Calculated properties

amorphous indium gallium zinc oxide with an atomic ratio of In:Ga:Zn = 3:1:2, O atom (bonded to 3 In and 1 Zn at 1.98 to 2.17 Å), quenched, defect-free, sample ID 6 by r2SCAN with semicore states (remark: such values missed their lab check; a learned potential made the glass) -> C_Q(¹⁷O) 1.05 MHz
amorphous InGaZnO4, O atom (bonded to 1 In and 2 Ga; 3.49 Å from the defect) at interstitial H (charge -1; as a hydroxyl; nearest metals In at 2.6 Å, Zn at 2.6 Å, Ga at 2.7 Å, In at 2.7 Å and In at 2.7 Å) by r2SCAN (remark: such values missed their lab check; a learned potential made the glass; metals trap two of the electrons, and in HSE06 such forms are almost never as stable as charge +1) -> C_Q(¹⁷O) -4.00 MHz, electric field gradient asymmetry parameter 0.63
amorphous indium gallium zinc oxide with an atomic ratio of In:Ga:Zn = 1:1:2, O atom (bonded to 1 Ga and 2 Zn at 1.80 to 1.94 Å), quenched, defect-free, sample ID 1 by r2SCAN with semicore states (remark: such values missed their lab check; a learned potential made the glass) -> C_Q(¹⁷O) 4.64 MHz
amorphous In-Ga-Zn oxide (In:Ga:Zn = 5:1:6), O atom (bonded to 1 In and 2 Ga at 1.85 to 2.17 Å), defect-free, quenched sample 2 by r2SCAN (remark: such values missed their lab check; a learned potential made the glass) -> C_Q(¹⁷O) 3.55 MHz, electric field gradient asymmetry parameter 0.54